Calculated properties

FeLaSi$_{2}$ (space group No. 62)
functional: r2SCAN meta-GGA
net moment: 0.00 μB/atom